When B2Al2NAs2P in P1, #1 is calculated with DFT-HSE06, the maximum zone-centre phonon frequency ω_max of the modelled cell is 830.4 1/cm and the formation energy referenced to the C2 phases of B2Al2NP3 and B2Al2NAs3 is -8.839 meV atom⁻¹.

We ran DFT-r2SCAN on Ca2SeF2 in I4/mmm, #139 and found that its maximum zone-centre phonon frequency ω_max of the modelled cell is 397.9 1/cm.

We ran MACE-MPA-0 (machine-learned potential) on Sn2SiC in Cm and found that its maximum zone-centre phonon frequency ω_max of the modelled cell is 478.4 1/cm.

When NbVBr6 in I4/mmm is calculated with DFT-r2SCAN, the maximum zone-centre phonon frequency ω_max of the modelled cell is 225.9 1/cm and the maximum local spin moment is 2.561 Bohr magnetons.

When the K-Ca-Cd-Bi compound K2CaCdBi2 in P-4m2, #115 is calculated with HISS, the maximum zone-centre phonon frequency ω_max of the modelled cell is 198.6 1/cm.

When FrCsBr2Cl2 in P-1, #2 is calculated with DFT-HSE06, the maximum zone-centre phonon frequency ω_max of the modelled cell is 260.1 1/cm and the formation energy referenced to the C2/m phases of FrBrCl and CsBrCl is 0.628 meV atom⁻¹.

We ran HSE06+D3 on Al4Se3SCl4 in P3m1, #156 and found that its maximum zone-centre phonon frequency ω_max of the modelled cell is 580.5 1/cm and its formation energy referenced to the P3m1 phases of AlSCl and AlSeCl is 1.968 meV atom⁻¹.

We ran DFT-PBEsol on zircon-type yttrium arsenate and found that its maximum zone-centre phonon frequency ω_max of the modelled cell is 861.9 1/cm.

When Rb2YScSeS3 in Pm, #6 is calculated with DFT-HSE06, the maximum zone-centre phonon frequency ω_max of the modelled cell is 293.2 1/cm and the formation energy referenced to the P2/m phases of Rb2YScSe4 and Rb2YScS4 is 1.805 meV atom⁻¹.

When ZnAs2 in P-3m1 is calculated with DFT-r2SCAN, the maximum zone-centre phonon frequency ω_max of the modelled cell is 199.3 1/cm.

When AuC4N3 in Ima2, #46 is calculated with PET-OMAD-S+D3(BJ) (machine-learned potential) (remark: doubtful: it relaxed to a cell whose proportions differ from the given one's by over 8%), the maximum zone-centre phonon frequency ω_max of the modelled cell is 2306 1/cm.

We ran r2SCAN+D3(BJ) on In2Ga2TeSe5 in Cm, #8 and found that its maximum zone-centre phonon frequency ω_max of the modelled cell is 275.7 1/cm and its formation energy referenced to the Cmc21 phases of InGaSe3 and InGaTe3 is 2.602 meV atom⁻¹.

We ran DFT-r2SCAN on GaB3AsBi3 in Cm, #8 and found that its maximum zone-centre phonon frequency ω_max of the modelled cell is 574.1 1/cm and its formation energy referenced to the I-42m phases of Ga4AsBi3 and B4AsBi3 is 87.86 meV atom⁻¹.

When Ag2CdGeS2TeSe in P1, #1 is calculated with DFT-r2SCAN, the maximum zone-centre phonon frequency ω_max of the modelled cell is 358.1 1/cm and the formation energy referenced to the C2 phases of Ag2CdGeS2Te2 and Ag2CdGeS2Se2 is 2.916 meV atom⁻¹.

When IrSeF in R3m is calculated with r2SCAN+D3(BJ), the maximum zone-centre phonon frequency ω_max of the modelled cell is 334.0 1/cm.

When CdPb3Sn2Se4Te2 in C2, #5 is calculated with DFT-PBEsol (remark: doubtful: it relaxed to a cell whose proportions differ from the given one's by over 8%), the maximum zone-centre phonon frequency ω_max of the modelled cell is 138.1 1/cm and the formation energy referenced to the Immm phases of Pb2SnSe2Te and Cd2SnSe2Te is 9.878 meV atom⁻¹.